First-principles data

When TiRhAg2 in I4/mmm, tetragonal (at 4.5 GPa) is calculated with TPSS, the density of states within about 0.2 eV of the Fermi level is 0.415 states/eV per atom and the mean Fermi velocity is 4.070 10⁵ m/s.